| crystal | symmetry | system | theory | remark | result |
|---|---|---|---|---|---|
| FeF(CO)4 + F⁻ channel of DEA to gaseous FeF2(CO)4 | - | - | B2GP-PLYP-D3(BJ)//ωB97X-D3(BJ) | not checked against measurements; the double hybrid and the other functionals disagree; a ground state's spin is unsure | thermochemical threshold energy at 0 K -0.88 eV |
| zinc-blende GaAs | F-43m | Hf-for-Ga substitution, charge +1, no free-carrier scattering, 1e20 defects/cm³ | r2SCAN + T-matrix and Boltzmann transport | this method missed its lab check on dopants that give free carriers; the defect's scattering is probably a little low | mean phonon-defect scattering rate (0.5 THz) 0.091 ns⁻¹; mean phonon-defect scattering rate (1 THz) 2.2 ns⁻¹; mean phonon-defect scattering rate (1.5 THz) 40 ns⁻¹; mean phonon-defect scattering rate (2 THz) 110 ns⁻¹; mean phonon-defect scattering rate (3 THz) 46 ns⁻¹; mean phonon-defect scattering rate (4 THz) 12 ns⁻¹ |
| gaseous NbCl4(NCO)⁻ | - | doublet, anion of: tetrachloro(isocyanato)niobium | ωB97X-D3(BJ) | - | Hirshfeld charge on the Nb atom 0.65 e; least positive Hirshfeld charge on one Cl atom -0.36 e; most positive Hirshfeld charge on one Cl atom -0.28 e; Hirshfeld charge on the isocyanato ligand -0.37 e; Hirshfeld spin population on the Nb atom 0.80; lowest Hirshfeld spin population on one Cl atom 0.04 |
| a-WO3 surface (4.1 OH nm⁻²) representing the native oxide of tungsten | - | reaction O-H* + MoCl5 → O-MoCl4* + HCl, 1.46 nm² cell | r2SCAN+rVV10 | one patch of a glass that a learned potential made | Bader charge of the reacting H atom at the transition state 0.38 e; Bader charge of the reacting Mo atom at the transition state 2.18 e; Bader charge of the reacting Cl atom at the transition state -0.36 e |
| single Au adatom on bare α-quartz SiO2(0001), closed by siloxane bridges | - | - | rev-vdW-DF2 | the same calculation in r2SCAN+rVV10 missed its lab check on metal adatoms | adsorption energy from the free atom (negative if bound) -0.169 eV |
| gaseous NHF⁺ | - | singlet, cation of: fluorohydridonitrogen | ωB97X-D3(BJ) | a ground state's spin is unsure | N-H distance 1.064 Å; N-F distance 1.228 Å; F-N-H angle 108 degrees |
| surface reaction Al(N(CH3)2)Cl(ads) → AlCl(ads) + N(CH3)2(ads) on aluminum-terminated Al3Ta(110) | - | - | r2SCAN+rVV10//rev-vdW-DF2 | this method puts whole depositions too far uphill | reaction energy (each species adsorbed separately) 0.79 eV |
| clean molybdenum (110) surface | - | reaction [C4H7O]* + Mo(CO)6 → [C4H7O]Mo(CO)5* + CO at a full inhibitor layer of butanal (bound by butanal → C4H7O* + ½ H2; 5.9 per nm²), less one molecule per cell,, 1.54 nm² cell | r2SCAN+rVV10 | an unconfirmed saddle | Bader charge of the reacting O atom at the transition state -1.22 e; Bader charge of the reacting Mo atom at the transition state 1.43 e; Bader charge of the reacting C atom at the transition state 1.17 e |
| anatase (TiO2) | - | Ta in an interstitial position | HSE06 | a lower state may be missing; an unsure finite-size correction; a charge may not be stable; this method missed its lab check on levels | emission width at 300 K (hole capture at charge +4) 0.75 eV |
| gaseous Mo(EtCp)H2 | - | name: (ethylcyclopentadienyl)dihydridomolybdenum | binary-encounter-Bethe (BEB) theory on Hartree-Fock orbitals with an ωB97M-V threshold | not checked against measurements; Hartree-Fock's electronic state may differ from DFT's | total electron-impact ionization cross section at 8 eV 0.0547 Å²; total electron-impact ionization cross section at 10 eV 0.480 Å²; total electron-impact ionization cross section at 12 eV 1.61 Å²; total electron-impact ionization cross section at 15 eV 3.87 Å²; total electron-impact ionization cross section at 20 eV 8.40 Å²; total electron-impact ionization cross section at 30 eV 14.9 Å² |
| CHCHCHCH* → CHCHCHC* + H* on the Si-terminated tetragonal MoSi2(112) surface | - | - | r2SCAN+rVV10//rev-vdW-DF2 | not checked against measurements | reaction energy (each species adsorbed separately) -0.37 eV |
| hydroxylated monoclinic HfO2(-111), with 2.3 terminal OH and 2.3 bridging OH per nm² | - | N atom (bonded to H and 2 Si, and to Hf of the surface; donating an H bond to O) of intact adsorbed SiMe3(NHSiMe3), coverage 0.76 per nm² | PBEsol ΔSCF on r2SCAN+rVV10 geometries | not checked against measurements | core-level N 1s binding-energy shift (relative to N bonded to H and 2 Si in gaseous SiMe3(NHSiMe3)) 0.06 eV |
| Al on the Hf sublattice paired with a missing O atom at the 180° ferroelectric domain wall on (010) in polar orthorhombic (Pca2₁) HfO2 | - | with the tetragonal pattern reversed and the polar layers in register, which is locally Pbca, charge +1, defect at (0, 0, 0) and (0.25, -0.25, -0.25) of the non-polar parent's cell, 3-fold O site, one defect per 53 Å² of wall, wall moving with oxygen staying in its cation tetrahedron | r2SCAN+rVV10 | not checked against measurements; uncorrected for its images' field, which can attract the wall | barrier for the wall to step through the defect (easier direction) 0.946 eV; barrier for the wall to step through the defect (harder direction) 1.164 eV; highest overall climb for the wall to pass the defect (easier direction) 2.124 eV; highest overall climb for the wall to pass the defect (harder direction) 2.453 eV |
| gas-phase dissociative electron attachment e⁻ + GeH2(iPr) → GeH2 + iPr⁻ | - | - | r2SCAN-D4//ωB97X-D3(BJ) | not checked against measurements | thermochemical threshold energy at 0 K 2.28 eV |
| gas-phase reaction Ti(CH3)Cl3 + HCl → TiCl4 + CH4 | - | - | ωB97M-V//ωB97X-D3(BJ) | this method missed its lab check on activation energies | activation enthalpy at 298 K (from separated reactants, singlet path) 60.5 kJ/mol |
| single N-for-O substitution in a low-density model of amorphous InGaZnO4 at 5.24 g/cm³ | - | at an O site originally bonded to Ga at 1.82 Å, Ga at 1.89 Å, Zn at 2.03 Å, Fermi level at the conduction band minimum, against ½N2 and ½O2 | HISS | a learned potential made the glass; not checked against measurements, and a related check on crystals missed; a single hole may be bound too weakly; one site in one model | formation energy (charge 0) 4.79 eV |